First-principles data

Task: estimate the HSE12s result for tetragonal Sr3CaCu2Sb2 (space group P-4m2) (remark: doubtful: it includes the strain energy of another functional's geometry).
Answer: excess enthalpy over a mechanical mixture of Fm-3m Sr2CuSb and Fm-3m Ca2CuSb 7.768 meV per atom